Computed values

cubic diamond (carbon), substitutional sodium, -1 charge state, total spin 1, close to C2v
functional: PBEsol on HSE06 geometries
remark: such values missed their lab check; not a gapped ground state in this method; not corrected for spin contamination; D's sign means little
spin-spin dipolar zero-field splitting parameter D: -888 MHz
magnitude of the zero-field splitting parameter E (spin-spin contribution only): 269 MHz

β-silicon carbide, zinc replacing silicon, 3C, charge state +1, S = 3/2, approximately Td symmetry
functional: PBEsol on HSE06 geometries
remark: such values missed their lab check; not corrected for spin contamination; values under 150 MHz may be the supercell's
spin-spin dipolar zero-field splitting parameter D: 0.00 MHz
magnitude of the zero-field splitting parameter E (spin-spin contribution only): 0.00 MHz